Simulation summary

Formula & Symmetry & System & Method & Remark & Result \\
\hline
LuGa2AlS6 & R3 & - & LDA & - & volume 18.6 Å³ per atom \\
thortveitite-type In$_2$Si$_2$O$_7$ & - & uniaxial strain ∥ [100]: -1.2% & PBEsol & doubtful & hole mass (harmonic mean over directions) 2.023 m_e \\
monoclinic SnPtS$_4$ & C2/m & - & LDA & doubtful: the gap is so narrow that the bands may be inverted & hole mass (harmonic mean over directions) 0.439 m_e \\
cubic Hf$_4$Co$_7$Ge$_6$ & Im-3m & at 2.5 gigapascals & PBEsol & - & lattice constant a 7.707 Å; density 11.33 g/cm³; mean distance to the nearest neighbour 2.470 Å; shortest distance from Co to its first shell of neighbours 2.387 Å; longest distance from Co to its first shell of neighbours 2.444 Å; change in volume -1.244 % \\
orthorhombic Ta$_2$Se$_5$ & Cmmm & at 1 gigapascals & LAK & doubtful: the average over energy may be far from the value at the Fermi level itself, and can even change the other way & density of states within about 0.2 eV of the Fermi level 0.543 states/eV per atom \\
In2SeS & P-6m2 & - & HSE06 & - & calculated smallest direct gap 1.349 eV \\
hexagonal AlNbC$_2$ & P6$_3$mc & - & PBEsol & - & hole mass (harmonic mean over directions) 0.728 m_e \\
beta-CuSe & - & (001)-plane biaxial strain: -1.6% & PBE & - & density of states within about 0.4 eV of the Fermi level 0.324 states/eV per atom \\